{"compound": "AuPd4Mg", "space_group": "Cmmm", "method": "r2SCAN", "formation energy from the elements [eV/atom]": -0.37}
{"compound": "Ta2ScBa3O9", "space_group": "P-3m1", "method": "r2SCAN", "elastic stiffness constant C11 [GPa]": 298, "elastic stiffness constant C12 [GPa]": 102, "elastic stiffness constant C13 [GPa]": 109, "elastic stiffness constant C33 [GPa]": 294, "elastic stiffness constant C44 [GPa]": 104, "elastic stiffness constant C14 [GPa]": -8.9}
{"compound": "Mo2Cs3O6F3", "space_group": "P6_3/mmc", "method": "r2SCAN", "2p-projected electron count per F site in the occupied bands": 5.6, "band center ε_2p − E_VBM of occupied F states [eV]": -3.09}
{"compound": "Pd4Sc3Si4", "space_group": "Immm", "method": "r2SCAN", "Bader partial charge averaged over Sc sites [e]": 1.61, "Bader partial charge averaged over Pd sites [e]": -0.94, "Bader partial charge averaged over Si sites [e]": -0.27}
{"compound": "Hf7S12", "space_group": "P-1", "method": "r2SCAN", "elastic stiffness constant C44 [GPa]": 33.8, "elastic stiffness constant C55 [GPa]": 30.0, "elastic stiffness constant C66 [GPa]": 56.7, "elastic stiffness constant C14 [GPa]": -1.9, "elastic stiffness constant C15 [GPa]": 0.0, "elastic stiffness constant C16 [GPa]": 0.6}
{"compound": "CaTiP2O8", "space_group": "C2/m", "method": "r2SCAN", "elastic stiffness constant C46 [GPa]": -16.7}
{"compound": "ordered AgIn0.5Al0.5", "space_group": "Pmm2", "method": "r2SCAN", "real part of the dielectric constant at a wavelength of 633 nm": -21, "imaginary part of the relative permittivity at 633 nm": 22}
{"compound": "ordered Ba0.25Sr0.75ZrO3", "space_group": "Pm", "method": "GW (G0W0 from r2SCAN)", "calculated band gap Eg [eV]": 5.71}
{"compound": "Ni3(AsO4)2 (nickel arsenate)", "space_group": "P-1", "method": "r2SCAN+U", "3d-projected electron count per Ni site in the occupied bands": 8.2, "band center ε_3d − E_VBM of occupied Ni states [eV]": -2.60, "4s-projected electron count per As site in the occupied bands": 0.6, "band center ε_4s − E_VBM of occupied As states [eV]": -9.11, "4p-projected electron count per As site in the occupied bands": 1.2, "band center ε_4p − E_VBM of occupied As states [eV]": -5.34}
{"compound": "InAgLi2Cl6", "space_group": "R3", "method": "r2SCAN", "formation energy from the elements [eV/atom]": -1.51}
{"compound": "Li3Ca2NbO6", "space_group": "C2/m", "method": "HSE06", "calculated band gap Eg [eV]": 5.43}
{"compound": "SnBaAs2", "space_group": "I-42d", "method": "r2SCAN+rVV10", "average volume per atom [Å^3/atom]": 31.1}
{"compound": "K2InCl5·H2O", "space_group": "Pnma", "method": "HSE06", "calculated band gap Eg [eV]": 5.08}
{"compound": "InAuRa2O4", "space_group": "P4/mmm", "method": "r2SCAN", "2p-projected electron count per O site in the occupied bands": 5.2, "band center ε_2p − E_VBM of occupied O states [eV]": -1.97}
{"compound": "PtCa2K3O6", "space_group": "C2/m", "method": "r2SCAN", "ħω_p [eV]": 0.76, "rms Fermi velocity ⟨v_F²⟩^(1/2) [×10⁵ m/s]": 0.79, "ρλ [×10⁻¹⁶ Ω m²]": 71.6, "lowest Drude plasma frequency [eV]": 0.58, "plasma frequency along the direction where it is highest [eV]": 0.91, "ρλ along the most favorable axis [×10⁻¹⁶ Ω m²]": 50.4}
{"compound": "Au4PtMg2", "space_group": "I4/mmm", "method": "r2SCAN", "absorption cross section per unit volume of a small sphere in water from 400 to 700 nm [μm²/μm³]": 18, "absorption cross section per unit volume of a small sphere in water from 700 to 1350 nm [μm²/μm³]": 3.4}
{"compound": "Al3Sc4", "space_group": "P6/mmm", "method": "r2SCAN", "reflectance at 450 nm [%]": 58, "reflectance at 550 nm [%]": 59, "reflectance at 633 nm [%]": 59, "reflectance at 650 nm [%]": 59}
{"compound": "C8H28AgBiBr8N4", "space_group": "P-1", "method": "r2SCAN+rVV10", "mean atoms-in-molecules (AIM) basin volume for Ag [Å^3]": 20.4, "mean atoms-in-molecules (AIM) basin volume for Bi [Å^3]": 21.7, "mean atoms-in-molecules (AIM) basin volume for C [Å^3]": 8.4, "mean atoms-in-molecules (AIM) basin volume for N [Å^3]": 13.2, "mean atoms-in-molecules (AIM) basin volume for H [Å^3]": 5.0, "mean atoms-in-molecules (AIM) basin volume for Br [Å^3]": 38.7}
{"compound": "GaRhNb6", "space_group": "Pm-3", "method": "r2SCAN", "absorption cross section per unit volume of a small sphere in water from 400 to 700 nm [μm²/μm³]": 11, "absorption cross section per unit volume of a small sphere in water from 700 to 1350 nm [μm²/μm³]": 2.5}
{"compound": "ZnCo2Mo", "space_group": "P4/mmm", "method": "r2SCAN", "main component Vzz of the EFG tensor at Mo [×10²¹ V/m²]": 2.58, "Mo-site field-gradient asymmetry parameter": 0.00, "absolute value of eQV_zz/h at the molybdenum nucleus [MHz]": 1.37, "max. NQR freq. (Mo) [MHz]": 0.412, "main component Vzz of the EFG tensor at Co [×10²¹ V/m²]": 0.26, "Co-site field-gradient asymmetry parameter": 0.00}
{"compound": "RuMo3V6", "space_group": "P2_1/m", "method": "r2SCAN", "V 3d partial density of states at the Fermi level per eV per V atom": 0.62, "Mo 4d partial density of states at the Fermi level per eV per Mo atom": 0.36, "Ru 4d partial density of states at the Fermi level per eV per Ru atom": 0.25}
{"compound": "GaAuY", "space_group": "C2/m", "method": "r2SCAN", "reflectance at 450 nm [%]": 43, "reflectance at 550 nm [%]": 49, "reflectance at 633 nm [%]": 55, "reflectance at 650 nm [%]": 56}
{"compound": "V3SCl7", "space_group": "Cm", "method": "r2SCAN+U+rVV10", "hole effective mass at 4 degrees from the crystallographic a direction [m_e]": 4.1, "effective hole mass parallel to b [m_e]": 9.6}
{"compound": "CaAsS3", "space_group": "P2_1/c", "method": "r2SCAN", "elastic stiffness constant C46 [GPa]": 2.9}